Calculated properties

crystal & symmetry & case & method & remark & result \\
\hline
the reaction TiCpCl3(g) + 12 Al(CH3)2Cl(g) → Al3Ti(s) + 6 Al(CH3)Cl2(g) + 3 AlCl(g) + 5/2 C2H2(g) + 18 CH3(g) & - & - & ωB97M(2) with measured sublimation enthalpies and rev-vdW-DF2's formation energy of the solid & the same calculation in ωB97M-V missed its lab check & ΔHr at 298 K 41.46 eV \\
(212) twin boundary in β-tin & - & - & r²SCAN & not checked against measurements; r2SCAN puts another bulk phase lower; may depend on the cell's size; the boundary is a wide layer & work of separation, W_sep 0.74 J m-2 \\
La4MgIr & F-43m & r2SCAN structure & HSE06 + Boltzmann transport with a constant mean free path & not checked against measurements & orbital MR (B ⊥ I, Bλ = 100 T nm, three-axis average) 3.6 %; orbital MR (B ⊥ I, Bλ = 1000 T nm, three-axis average) 100 %; orbital LMR at B × MFP = 100 T nm (mean of three axes) 1.2 %; orbital LMR at B × MFP = 1000 T nm (mean of three axes) 14 % \\
second transition state in the aqueous cleavage of the Si-Ge bond of Si(GeH3)(OH)2-GeH3 (a cluster model of SiGe) by HF2⁻ with NH4⁺ & - & 3 further explicit waters, etchant at 1 mol/L, its parts already together, associative path; at this point: Si-Ge breaks & ωB97M-V/SMD//B3LYP-D4 & - & Wiberg bond order between the central Si and the leaving Ge 0.34; IAO net charge q(Si) of the central atom 1.47 e; charge of the departing Ge atom in the intrinsic atomic orbital basis -0.28 e \\
amorphous HfO₂ surface at a coverage of 6.7 OH per nm² & - & C atom (in C8H25N4Sn; bonded to 3 H and N; one of 8 alike) of reacted Sn(NMe2)4 (turned into C8H25N4Sn (with H from the slab, on Hf and O)), coverage 0.84 per nm² & HSE06 ΔSCF on r2SCAN+rVV10 geometries & its lab check passed, but had no case like this; one small patch, and a learned potential made the glass; other products may be lower & C 1s binding energy (referenced to the vacuum level of the adsorbate-free surface, calibrated to one measured line) 290.47 eV \\
theta-CuAl2 & I4/mcm & Ta on Cu's site & RPBE & not checked against measurements & V_rel 14.4 Å^3; biaxial strain coefficient of the formation energy, (001) plane, tensile strain positive -103 meV/%; formation energy change per unit tensile strain under [100] uniaxial stress -33 meV/% \\
MgO & Fm-3m & P on O's site, charge +2, spin 1/2, about C2 symmetry, nucleus: O with 6 Mg at 1.94 to 2.14 Å, 3.15 Å from the atom with the most spin, mean of 2 alike & DD-PBE0 on HSE06 geometries & this charge is never the stable one & ¹⁷O isotropic hyperfine coupling constant 1.69 MHz; ¹⁷O axial hyperfine parameter b with A∥ = a + 2b 0.08 MHz; ¹⁷O quadrupolar coupling constant CQ 1.14 MHz; Voronoi atomic spin population ρ -0.002 electrons \\
bare Ru(0001) & - & ordered monolayer of the alkyne C14H26 (R-C≡CH → RCC* + ½ H2, R = dodecyl) & BEEF-vdW on rev-vdW-DF2 geometries & not checked against measurements; a small difference, which magnifies errors & ΔE_rxn per additional molecule for a coverage change from 3.97 to 4.54 nm⁻² (exothermic if negative) -2.4 eV; ΔE_rxn per additional molecule for a coverage change from 4.54 to 5.29 nm⁻² (exothermic if negative) -3.1 eV \\
Hf & P6₃/mmc, no. 194 & substitutional Fe solute on the Hf site at the (0001) deformation fault (I2) & r²SCAN & - & magnetic moment of the iron atom on the lattice site closest to the fault 3.05 μ_B; μ(Fe) far from the fault 3.14 μ_B \\
an extra Cd atom in fluorosilicate glass (SiOF) with 7% F & - & charge 0, mean over cells & PBEsol on r2SCAN geometries & not checked against measurements; the glass is a bond-switching model & diffusion barrier for 10 Å of travel starting at the global-minimum site 1.17 eV \\
TiCl4 adsorbed on bare Ge(100), with buckled dimers (p(2×2)) & - & coverage 0.78 per nm², intact & ωB97M-V//r2SCAN+rVV10 & the same calculation in r2SCAN+rVV10 missed its lab check & adsorption energy E_ads (negative = exothermic) -1.35 eV \\
bare Mo(110) & - & reaction MoCp2H2 → C10H11Mo* + H* (by C-H scission; MoCp2H2 = bis(cyclopentadienyl)dihydridomolybdenum) at a full inhibitor layer of butanethiol (bound by BuSH → C4H9S* + ½ H2; 5.9 per nm²), less one molecule per cell,, 1.54 nm² cell & rev-vdW-DF2//r2SCAN+rVV10 & not checked against measurements; the inhibitors move aside, over an unknown barrier & adsorbed-product state energy with respect to the isolated reactants 0.60 eV \\
gaseous Zr(OMe)4(CO) & - & name: carbonyltetramethoxozirconium & ωB97M-V//ωB97X-D3(BJ) & - & ΔE_relax (cation, neutral geometry → cation geometry) -0.95 eV \\
SiO₂ with an amorphous structure & - & reaction Si-O + H2 → Si-H + H-O of one molecule with one Si-O bond, at one 1.63 Å bond picked as typical, with the attacked Si bonded to 4 O, and the leaving O to 2 Si at an angle of 142° to the bond, at the transition state & r2SCAN+rVV10 & a learned potential made the glass & net Bader charge of the silicon atom under attack 3.21 e; leaving O Bader charge -1.54 e; Bader charge of the molecule's attacking hydrogen -0.62 e; Bader charge on the transferred H atom 0.60 e \\
gas-phase reaction GaMe2Br → GaMeBr + Me & - & - & a collision-limit estimate on ωB97M(2)//PBE0-D3(BJ) & not checked against measurements & upper-bound log10 k(p→∞) at 200 °C, with k in s⁻¹ -16.6; upper-bound log10 k(p→∞) at 300 °C, with k in s⁻¹ -10.5; upper-bound log10 k(p→∞) at 400 °C, with k in s⁻¹ -6.2 \\
amorphous multicomponent oxide with In, Ga and Zn cations in a mole ratio of 2:2:1 & - & O atom (bonded to 1 In, 1 Ga and 1 Zn; 3.06 Å from the defect) at interstitial H (charge -1; as H on metal; nearest metals In at 1.7 Å, Ga at 2.5 Å, Ga at 2.6 Å, Zn at 3.2 Å and Ga at 3.3 Å) & r²SCAN & not checked against measurements; a learned potential made the glass; usually not the lowest form at this charge; includes a lasting rearrangement of the glass; without the cell's charged background, about 0.2 eV higher per unit of positive charge; with the core hole its sign may differ & initial-state ΔBE(O 1s) vs. the O mean in the defect-free film -0.65 eV; change in the atom's initial-state O 1s binding energy on introducing the defect -0.02 eV \\
Si₂₇C₁₈O₄₅H₅₄ model of porous organosilicate glass (SiCOH) with two methyls for every three silicon atoms & - & reaction Si-CH3 + HF → Si-F + CH4 of one molecule with one Si-CH3 bond, at one 1.84 Å bond picked as typical, with the attacked Si bonded to 3 O and 1 C, and the leaving C to 3 H and 1 Si at angles of 111°, 111° and 111° to the bond & transition-state theory on r2SCAN+rVV10 & not checked against measurements; the glass is a bond-switching model; may be several orders of magnitude too high; no tunnelling or back reaction & log10 of the reaction rate constant k in s⁻¹ at 25 °C, starting from the molecular precursor state beside the bond -15.4; log10 of the reaction rate per bond in s⁻¹ at 25 °C, in equilibrium with the gas at 1 bar -17.9 \\
bimolecular gas-phase exchange Ti(CH₃)Cl₃ + Si₂H₆ → TiHCl₃ + CH₃SiH₂SiH₃ & - & - & r2SCAN-D4//ωB97X-D3(BJ) & not checked against measurements & activation enthalpy at 298 K relative to the separated reactants on the singlet surface 104.7 kJ/mol \\
the gas-phase reaction Al(iPr-amd)(CH3)2 → Al(CH3)2 + iPr-amd & - & iPr-amd: N,N'-diisopropylacetamidinate & PBE0-D3(BJ) & not checked against measurements & heat of reaction, ΔH, at 298 K 491.5 kJ/mol; molar reaction entropy at 298 K, 1 bar 199 J/(mol K) \\
breakdown of Al(C₂H₅)I already adsorbed on Al/Sc-terminated Al₃Sc(111) into AlI* and C₂H₅* & - & - & harmonic transition-state theory on rev-vdW-DF2 & this method missed its lab check on barriers & log10 k_fwd (s⁻¹) at 200 °C 0.1; log10 k_fwd (s⁻¹) at 300 °C 2.1; log10 k_fwd (s⁻¹) at 400 °C 3.6; log10(k_rev/s⁻¹) at 300 °C, per site at unit coverages 5.9 \\
beta-Si₃N₄ (101̄0) surface bearing 4.5 NH₂ and 4.5 NH per nm² & - & etch step (*N)2SiF2 + HF(g) + NH3(g) → (*N)SiF3 + *NH + NH3(g) (HF breaking the Si-N back bond, with NH3 as the proton's relay; once the site has reacted with 1 HF), 1.32 nm² cell & RPBE//r2SCAN+rVV10 & r2SCAN+rVV10 missed its lab check on barriers; a higher saddle may lie on the way; a lower path may exist; the saddle covers only part of the step & Ea from the adsorbed state 1.31 eV; ETS relative to the separated reactants 0.65 eV; transition-state energy relative to the adsorbed products 1.32 eV \\
wurtzite GaN & - & vacancy-Sn pair (V_Ga–Sn_Ga), charge -2, atom: N with 3 Ga at 1.84 to 1.85 Å, 2.1 Å from the defect & PBEsol ΔSCF on r2SCAN geometries & such values missed their lab check & N 1s core-electron binding energy shift (ΔCEBE) relative to the pristine lattice -2.16 eV \\
reaction GeH₂(OH₂)(g) → GeH(OH₂)(g) + H(g) & - & - & CCSD(T)//ωB97X-D3(BJ) & not checked against measurements & BDE at 0 K 3.00 eV \\
SiH₃SiHSiH₃/C54-TiSi₂(111) (Si-terminated, Si precoverage 8.8 nm⁻²) & - & 1.36 nm² cell & rev-vdW-DF2 & - & shortest Si_ads–Si_surf distance 2.35 Å; largest Si-H bond length inside the adsorbate 1.50 Å; length of the Si–Si bond in the adsorbed state 2.35 Å \\
adsorbed CH₃CH₂CH₃ on Si-terminated TaSi₂(101̄2) & - & - & rev-vdW-DF2 & this method missed its lab check on binding energies & harmonic ΔG_ads at 200 °C, 10 Pa 0.73 eV; harmonic ΔG_ads at 300 °C, 10 Pa 0.93 eV; harmonic ΔG_ads at 400 °C, 10 Pa 1.14 eV \\
monoclinic HfO2(010) between W(110) electrodes & - & model's 6 W atoms bonded to ten W and one Hf in the electrode in a stack & PBEsol on r2SCAN geometries & atoms' shifts narrowly missed their lab check; one small model of the interface & average initial-state shift of the tungsten 4f binding energy with respect to its mean value inside the electrode -0.25 eV; minimum initial-state W 4f core-level shift relative to the mean line inside the electrode -0.48 eV; maximum initial-state ΔEB(W 4f) relative to the mean EB inside the electrode -0.10 eV \\
Si₄₄N₆₂H₂₆ supercell representing amorphous SiN:H with 20 at% H & - & one Kr atom & transition-state theory on PBE0-D3(BJ) on r2SCAN+rVV10 geometries & not checked against measurements; the glass is a bond-switching model; uncertain by an order of magnitude or more; a real film may be far more permeable & log₁₀[P/(mol m⁻¹ s⁻¹ Pa⁻¹)] for the dilute gas at 25 °C, 5-cell median -81.7; log₁₀[P/(mol m⁻¹ s⁻¹ Pa⁻¹)] for the dilute gas at 200 °C, 5-cell median -56.9; log₁₀[P/(mol m⁻¹ s⁻¹ Pa⁻¹)] for the dilute gas at 400 °C, 5-cell median -44.4 \\
the reaction CH3OH* → CH3O* + H* on Si-terminated NiSi2(111) & - & - & harmonic transition-state theory on r2SCAN+rVV10//rev-vdW-DF2 & the same calculation in rev-vdW-DF2 missed its lab check on barriers & log10 k_fwd (s⁻¹) at 200 °C 9.4; log10 k_fwd (s⁻¹) at 300 °C 10.0; log10 k_fwd (s⁻¹) at 400 °C 10.4; log10(k_rev/s⁻¹) at 300 °C, per site at unit coverages -1.7; log10 of the reactive sticking coefficient at 300 °C -1.3 \\
P21/c monoclinic phase of HfO₂ with Sn dopants occupying 6.25% of cation sites & - & stress-free, one quasi-random Hf30Sn2O64 cell & r2SCAN+rVV10 & - & mean static relative permittivity at constant strain 17.2; lowest principal static dielectric constant at constant strain 14.1; middle eigenvalue of the static dielectric tensor at fixed strain 17.9; largest principal low-frequency dielectric constant, clamped (fixed strain) 19.5 \\
Al-doped rutile TiO₂ with 2 Al replacing Ti and 1 O vacancy per 8 formula units & - & lowest arrangement found, (100) film at +2% biaxial strain, space group P1 & r2SCAN+rVV10 & not checked against measurements & mean bond distance around Al 1.885 Å; d_min of Al bonds 1.791 Å; effective coordination number (ECoN) of Al 5.4; maximum displacement of aluminum atoms from their ideal sites 0.30 Å; mean bond distance around Ti 1.935 Å; d_min of Ti bonds 1.759 Å \\
gas-phase dissociative ionization e⁻ + Ru(C6H6)(C4H6) → Ru(C6H6) + 1,3-C4H6⁺ + 2 e⁻ & - & ligand: butadiene & ωB97M-V//ωB97X-D3(BJ) & not checked against measurements & 0 K thermochemical limit for the reaction 12.11 eV \\
amorphous multicomponent oxide with In, Ga and Zn cations in a mole ratio of 1:3:2 & - & Ga atom (bonded to 4 O; 2.98 Å from the defect) at interstitial H (charge -1; as a hydroxyl; nearest metals Zn at 2.4 Å, In at 2.7 Å, Ga at 2.7 Å, Zn at 2.7 Å and In at 2.8 Å) & HSE06 on r2SCAN geometries & such values missed their lab check; a learned potential made the glass; metals trap two of the electrons, and in HSE06 such forms are almost never as stable as charge +1; includes a lasting rearrangement of the glass & ⁷¹Ga quadrupolar coupling constant C_Q -12.2 MHz \\